Computed values

amorphous In-Ga mixed oxide with a molar In-to-Ga ratio of 1:2, Ga atom (bonded to 6 O; to 5 O without the defect; 2.54 Å from the defect) at interstitial H (charge -1; as a hydroxyl; nearest metals In at 2.5 Å, In at 2.5 Å, Ga at 2.5 Å, Ga at 2.6 Å and In at 2.6 Å) | LAK on r2SCAN geometries (remark: such values missed their lab check; a learned potential made the glass; metals trap two of the electrons, and in HSE06 such forms are almost never as stable as charge +1) | quadrupole coupling C_Q of ⁷¹Ga: -9.8 MHz